Within HSE06, monoclinic Pb₂Sn₂Te₂SSe in Cm, monoclinic is found to have an alloy formation enthalpy from the Cm parent compounds Pb₂Sn₂S₃Se and Pb₂Sn₂Te₃Se of 15.59 meV atom⁻¹.